GeHfSn4N8 (Pm, No. 6)
functional: r²SCAN
remark: doubtful
hole mass (harmonic mean over directions): 1.712 m_e

ordered Ge2Sn0.5Si0.5N4 (R3m, No. 160)
functional: PBEsol
hole mass (harmonic mean over directions): 0.714 m_e
shear modulus (Hill average): 162.0 GPa
Young's modulus (Hill average): 393.9 GPa
elastic constant C11: 474.4 GPa
elastic constant C12: 128.8 GPa
elastic constant C13: 94.20 GPa

SnHgSe2 (Cm, No. 8), 2D sheet, thickness 1 layer
functional: PBE+D3(BJ)
hole mass (harmonic mean over directions): 0.848 m_e

InGa3AlAs5 (Imm2)
functional: PBEsol
hole mass (harmonic mean over directions): 0.072 m_e
shear modulus (Hill average): 37.90 GPa
Young's modulus (Hill average): 95.61 GPa
Poisson's ratio (Hill average): 0.261
Vickers hardness (empirical estimate): 5.724 GPa

ZnSiN2 (R3m)
functional: LDA
hole mass (harmonic mean over directions): 0.593 m_e

ordered Cd0.2Mg0.4Zn0.4Te (Pm, No. 6)
functional: PBE+D3
hole mass (harmonic mean over directions): 0.302 m_e

KSn4P3O12 (R3c, No. 161)
functional: PBEsol
hole mass (harmonic mean over directions): 2.721 m_e

SnBiSbTe4 (C2/m), sheet, 2 layers
functional: r²SCAN
hole mass (harmonic mean over directions): 0.287 m_e

CuAg3SO (R3m, No. 160)
functional: PBE+U
hole mass (harmonic mean over directions): 0.479 m_e
energy of mixing from Ag4SO and Cu4SO in the P-43m structure: -8.782 meV/atom

PbZnSe2 (R3m, No. 160)
functional: MS2
hole mass (harmonic mean over directions): 0.420 m_e

In8Te2Se5S (Pm)
functional: PBEsol+D3(BJ)
remark: doubtful: the gap is so narrow that the bands may be inverted
hole mass (harmonic mean over directions): 0.075 m_e

Zr2Pt2GeSi (R3m)
functional: PBEsol
hole mass (harmonic mean over directions): 0.454 m_e

SnGe2ZnO4 (Pmm2, No. 25)
functional: rVV10
hole mass (harmonic mean over directions): 0.922 m_e

Cd9Zn2HgS12 (Cm, No. 8)
functional: LDA
hole mass (harmonic mean over directions): 0.283 m_e

KLaZr2O6 (I-42m, No. 121)
functional: AM05
hole mass (harmonic mean over directions): 1.302 m_e

CaMgGe (F-43m)
functional: PBE
hole mass (harmonic mean over directions): 1.023 m_e
shear modulus (Hill average): 28.37 GPa
Young's modulus (Hill average): 69.19 GPa
elastic constant C11: 92.33 GPa
elastic constant C12: 15.46 GPa